First-principles data

1. beta-N$_4$Si$_3$, pair made of an interstitial H atom and a C-for-Si substitution, charge -1, atom: N with 1 C at 1.54 Å and 2 Si at 1.75 to 1.76 Å, 1.5 Å from the defect: r²SCAN N Bader charge q (ground state) -1.84 e, change in N Bader charge relative to the perfect crystal 0.47 e